According to r2SCAN, CsV3SbO9 (Pmn21) has a total magnetic moment per atom of 0.21 μB per atom.

At the PBE level, orthorhombic TaNbMn4 intermetallic (Amm2, #38) shows a total magnetic moment per atom of 0.00 μB per atom.